- Li2CuO3 (C2/m): r²SCAN magnetic moment per atom 0.00 μB per atom
- BaRhSbF (No. 129): r²SCAN calculated density 6.88 g/cm³, energy above the convex hull of competing phases -23 meV per atom, E<sub>coh</sub> 4.81 eV atom⁻¹, electronic DOS g(E<sub>F</sub>) 0.35 per eV per atom